DFT results

- SrBaCu₂As₂ (space group P3̄m1): BEEF-vdW E_f -0.81 eV/atom